Simulation summary

According to r2SCAN meta-GGA, an excess sulfur atom in a-TaN (energetically preferred site, mean of the cells) (remark: a most stable site has a host atom moved to another place, and a lower one may have been missed; a learned potential made the glass) has a closest host-atom distance from S of 2.44 Å and a nearest-neighbour count of S of 6.7.